First-principles data

crystal & case & functional & remark & result \\
\hline
orthorhombic Pca2_1 Hf$_{0.5}$Zr$_{0.5}$O$_2$ with Y and Gd on 3.12% and 3.12% of the cation sites and compensating V_O on 1.56% of the O sites & stress-free, one quasi-random Hf15Zr15YGdO63 cell, single domain, axis 1 the long one and 3 along the polarization as counted from fluorite & DFT-HSE06 & not checked against measurements & elastic constant C$_{11}$ 347 GPa; elastic constant C$_{22}$ 392 GPa; elastic constant C$_{33}$ 390 GPa; elastic constant C$_{23}$ 127 GPa; elastic constant C$_{13}$ 104 GPa; elastic constant C$_{12}$ 136 GPa \\
HfO$_2$:(Y,Ta) in the polar Pca2₁ phase, on 6.25% and 6.25% of cation sites respectively & (001) film at -2% biaxial strain, one quasi-random Hf28Y2Ta2O64 cell, single domain, axis 1 the long one and 3 along the polarization as counted from fluorite & r2SCAN+rVV10 & not checked against measurements & elastic constant C$_{11}$ 471 GPa; elastic constant C$_{22}$ 422 GPa; elastic constant C$_{33}$ 429 GPa; elastic constant C$_{23}$ 155 GPa; elastic constant C$_{13}$ 147 GPa; elastic constant C$_{12}$ 205 GPa \\
polar orthorhombic (Pca21) ZrO2 with Mg on 3.12% of the cation sites and compensating vacancies on 1.56% of the O sites & (001) film at 0% biaxial strain, one quasi-random Zr31MgO63 cell, single domain, axis 1 the long one and 3 along the polarization as counted from fluorite & DFT-PBEsol & not checked against measurements & elastic constant C$_{11}$ 347 GPa; elastic constant C$_{22}$ 363 GPa; elastic constant C$_{33}$ 362 GPa; elastic constant C$_{23}$ 123 GPa; elastic constant C$_{13}$ 109 GPa; elastic constant C$_{12}$ 138 GPa \\
orthorhombic Pca2_1 ZrO$_2$ with La and Ge on 6.25% and 3.12% of the cation sites and compensating V_O on 1.56% of the O sites & stress-free, one quasi-random Zr29La2GeO63 cell, single domain, axis 1 the long one and 3 along the polarization as counted from fluorite & DFT-r2SCAN & not checked against measurements & elastic constant C$_{11}$ 313 GPa; elastic constant C$_{22}$ 364 GPa; elastic constant C$_{33}$ 367 GPa; elastic constant C$_{23}$ 127 GPa; elastic constant C$_{13}$ 107 GPa; elastic constant C$_{12}$ 124 GPa \\
Hf$_{0.5}$Zr$_{0.5}$O$_2$ (Pca2₁) & (001) film at -2% biaxial strain, one quasi-random Hf16Zr16O64 cell, single domain, axis 1 the long one and 3 along the polarization as counted from fluorite & DFT (LDA) & not checked against measurements & elastic constant C$_{11}$ 479 GPa; elastic constant C$_{22}$ 414 GPa; elastic constant C$_{33}$ 425 GPa; elastic constant C$_{23}$ 158 GPa; elastic constant C$_{13}$ 158 GPa; elastic constant C$_{12}$ 218 GPa \\
polar orthorhombic ZrO$_2$ doped with 6.25% La (cation-site basis) with both compensating (1.56%) and uncompensated (1.56%) vacancies on the O sites & stress-free, one quasi-random Zr30La2O62 cell, single domain, axis 1 the long one and 3 along the polarization as counted from fluorite & DFT-HSE06 & not checked against measurements & elastic constant C$_{11}$ 314 GPa; elastic constant C$_{22}$ 364 GPa; elastic constant C$_{33}$ 361 GPa; elastic constant C$_{23}$ 120 GPa; elastic constant C$_{13}$ 93 GPa; elastic constant C$_{12}$ 121 GPa \\
polar orthorhombic (Pca21) ZrO2 with La on 3.12% of the cation sites, Gd on 3.12% of the cation sites and compensating vacancies on 1.56% of the O sites & stress-free, one quasi-random Zr30LaGdO63 cell, single domain, axis 1 the long one and 3 along the polarization as counted from fluorite & DFT (LDA) & not checked against measurements & elastic constant C$_{11}$ 378 GPa; elastic constant C$_{22}$ 362 GPa; elastic constant C$_{33}$ 351 GPa; elastic constant C$_{23}$ 122 GPa; elastic constant C$_{13}$ 124 GPa; elastic constant C$_{12}$ 156 GPa \\
polar orthorhombic ZrO$_2$ with Ti substituting for 6.25% of the cations & (001) film at +1% biaxial strain, one quasi-random Zr30Ti2O64 cell, single domain, axis 1 the long one and 3 along the polarization as counted from fluorite & r2SCAN+rVV10 & not checked against measurements & elastic constant C$_{11}$ 262 GPa; elastic constant C$_{22}$ 359 GPa; elastic constant C$_{33}$ 353 GPa; elastic constant C$_{23}$ 107 GPa; elastic constant C$_{13}$ 67 GPa; elastic constant C$_{12}$ 82 GPa \\
boron-doped wurtzite AlN (8.33% of cation sites) & (0001) film at 0% biaxial strain, one quasi-random Al44B4N48 cell, single domain & r2SCAN+rVV10 & not checked against measurements & elastic constant C$_{11}$ 424 GPa; elastic constant C$_{12}$ 144 GPa; elastic constant C$_{13}$ 113 GPa; elastic constant C$_{33}$ 396 GPa; elastic constant C$_{44}$ 128 GPa \\
lutetium-doped wurtzite GaN (25% of cation sites) & stress-free, one quasi-random Ga36Lu12N48 cell, single domain & DFT-HSE06 & not checked against measurements & elastic constant C$_{11}$ 282 GPa; elastic constant C$_{12}$ 131 GPa; elastic constant C$_{13}$ 115 GPa; elastic constant C$_{33}$ 258 GPa; elastic constant C$_{44}$ 79 GPa \\
wurtzite GaN with Mg on 4.17% of the cation sites and Ge on 4.17% of the cation sites & stress-free, one quasi-random Ga44Mg2Ge2N48 cell, single domain & r2SCAN+rVV10 & not checked against measurements & elastic constant C$_{11}$ 357 GPa; elastic constant C$_{12}$ 134 GPa; elastic constant C$_{13}$ 97 GPa; elastic constant C$_{33}$ 392 GPa; elastic constant C$_{44}$ 95 GPa \\
polar orthorhombic (Pca21) Hf0.5Zr0.5O2 with S on 6.25% of the anion sites & stress-free, one quasi-random Hf16Zr16O60S4 cell, single domain, axis 1 the long one and 3 along the polarization as counted from fluorite & r2SCAN+rVV10 & not checked against measurements & elastic constant C$_{11}$ 386 GPa; elastic constant C$_{22}$ 359 GPa; elastic constant C$_{33}$ 315 GPa; elastic constant C$_{23}$ 126 GPa; elastic constant C$_{13}$ 114 GPa; elastic constant C$_{12}$ 161 GPa \\
yttrium-doped ZrO$_2$ in the polar Pca2_1 phase, Y on 6.25% of cation sites with compensating V_O on 1.56% of O sites & (111) film at 0% biaxial strain, one quasi-random Zr30Y2O63 cell, single domain, axis 1 the long one and 3 along the polarization as counted from fluorite & DFT-r2SCAN & not checked against measurements & elastic constant C$_{11}$ 338 GPa; elastic constant C$_{22}$ 374 GPa; elastic constant C$_{33}$ 374 GPa; elastic constant C$_{23}$ 125 GPa; elastic constant C$_{13}$ 104 GPa; elastic constant C$_{12}$ 135 GPa \\
yttrium-doped ZrO$_2$ in the polar Pca2_1 phase, Y on 6.25% of cation sites with compensating V_O on 1.56% of O sites & stress-free, one quasi-random Zr30Y2O63 cell, single domain, axis 1 the long one and 3 along the polarization as counted from fluorite & DFT-HSE06 & not checked against measurements & elastic constant C$_{11}$ 335 GPa; elastic constant C$_{22}$ 388 GPa; elastic constant C$_{33}$ 388 GPa; elastic constant C$_{23}$ 129 GPa; elastic constant C$_{13}$ 101 GPa; elastic constant C$_{12}$ 133 GPa \\
wurtzite AlN with La on 25% of the cation sites & stress-free, one quasi-random Al36La12N48 cell, single domain & DFT (LDA) & not checked against measurements & elastic constant C$_{11}$ 244 GPa; elastic constant C$_{12}$ 121 GPa; elastic constant C$_{13}$ 104 GPa; elastic constant C$_{33}$ 270 GPa; elastic constant C$_{44}$ 64 GPa \\
Hf$_{0.5}$Zr$_{0.5}$O$_2$:(Y,Ta) in the polar Pca2₁ phase, on 6.25% and 6.25% of cation sites respectively & (001) film at -2% biaxial strain, one quasi-random Hf14Zr14Y2Ta2O64 cell, single domain, axis 1 the long one and 3 along the polarization as counted from fluorite & DFT-r2SCAN & not checked against measurements & elastic constant C$_{11}$ 441 GPa; elastic constant C$_{22}$ 408 GPa; elastic constant C$_{33}$ 417 GPa; elastic constant C$_{23}$ 150 GPa; elastic constant C$_{13}$ 137 GPa; elastic constant C$_{12}$ 192 GPa \\
magnesium-doped HfO$_2$ in the polar Pca2_1 phase, Mg on 3.12% of cation sites with compensating V_O on 1.56% of O sites & (111) film at -3% biaxial strain, one quasi-random Hf31MgO63 cell, single domain, axis 1 the long one and 3 along the polarization as counted from fluorite & DFT (LDA) & not checked against measurements & elastic constant C$_{11}$ 467 GPa; elastic constant C$_{22}$ 427 GPa; elastic constant C$_{33}$ 397 GPa; elastic constant C$_{23}$ 152 GPa; elastic constant C$_{13}$ 163 GPa; elastic constant C$_{12}$ 206 GPa \\
barium-doped ZrO$_2$ in the polar Pca2_1 phase, Ba on 3.12% of cation sites with compensating V_O on 1.56% of O sites & (111) film at +2% biaxial strain, one quasi-random Zr31BaO63 cell, single domain, axis 1 the long one and 3 along the polarization as counted from fluorite & DFT-r2SCAN & not checked against measurements & elastic constant C$_{11}$ 244 GPa; elastic constant C$_{22}$ 333 GPa; elastic constant C$_{33}$ 340 GPa; elastic constant C$_{23}$ 102 GPa; elastic constant C$_{13}$ 60 GPa; elastic constant C$_{12}$ 82 GPa \\
Pca2_1 ZrO$_2$:Ce (6.25% of cation sites) with the dopants placed in successive adjacent cation planes perpendicular to the polar phase's c axis & stress-free, Zr30Ce2O64 cell, single domain, axis 1 the long one and 3 along the polarization as counted from fluorite & DFT-r2SCAN & not checked against measurements & elastic constant C$_{11}$ 340 GPa; elastic constant C$_{22}$ 381 GPa; elastic constant C$_{33}$ 373 GPa; elastic constant C$_{23}$ 128 GPa; elastic constant C$_{13}$ 102 GPa; elastic constant C$_{12}$ 135 GPa \\
wurtzite AlN with Y on 33.3% of the cation sites & (0001) film at -1% biaxial strain, one quasi-random Al32Y16N48 cell, single domain & r2SCAN+rVV10 & not checked against measurements & elastic constant C$_{11}$ 259 GPa; elastic constant C$_{12}$ 138 GPa; elastic constant C$_{13}$ 127 GPa; elastic constant C$_{33}$ 240 GPa; elastic constant C$_{44}$ 68 GPa \\
ytterbium-doped wurtzite AlN (4.17% of cation sites) & stress-free, one quasi-random Al46Yb2N48 cell, single domain & DFT-PBEsol & not checked against measurements & elastic constant C$_{11}$ 358 GPa; elastic constant C$_{12}$ 136 GPa; elastic constant C$_{13}$ 112 GPa; elastic constant C$_{33}$ 328 GPa; elastic constant C$_{44}$ 105 GPa \\
hexagonal wurtzite Al$_{0.67}$Sc$_{0.33}$N with 8.33% anion-site P doping & stress-free, one quasi-random Al32Sc16P4N44 cell, single domain & r2SCAN+rVV10 & not checked against measurements & elastic constant C$_{11}$ 290 GPa; elastic constant C$_{12}$ 145 GPa; elastic constant C$_{13}$ 114 GPa; elastic constant C$_{33}$ 239 GPa; elastic constant C$_{44}$ 89 GPa \\
lanthanum-doped Hf$_{0.5}$Zr$_{0.5}$O$_2$ in the polar Pca2_1 phase, La on 6.25% of cation sites with compensating V_O on 1.56% of O sites & (111) film at +2% biaxial strain, one quasi-random Hf15Zr15La2O63 cell, single domain, axis 1 the long one and 3 along the polarization as counted from fluorite & DFT-PBEsol & not checked against measurements & elastic constant C$_{11}$ 270 GPa; elastic constant C$_{22}$ 333 GPa; elastic constant C$_{33}$ 338 GPa; elastic constant C$_{23}$ 107 GPa; elastic constant C$_{13}$ 78 GPa; elastic constant C$_{12}$ 96 GPa \\
polar orthorhombic Hf$_{0.25}$Zr$_{0.75}$O$_2$ with Ge substituting for 6.25% of the cations & stress-free, one quasi-random Zr23Hf7Ge2O64 cell, single domain, axis 1 the long one and 3 along the polarization as counted from fluorite & DFT (LDA) & not checked against measurements & elastic constant C$_{11}$ 354 GPa; elastic constant C$_{22}$ 387 GPa; elastic constant C$_{33}$ 386 GPa; elastic constant C$_{23}$ 137 GPa; elastic constant C$_{13}$ 118 GPa; elastic constant C$_{12}$ 143 GPa \\